- Cu₂ZnBr₄ (copper zinc bromide) (I4̄2m, no. 121), (1 0 1) surface plane, 5.0 Å thick: HSEsol computed band gap 3.56 eV
- RbKSr2Bi2 (P4mm): MS1 computed band gap 0.94 eV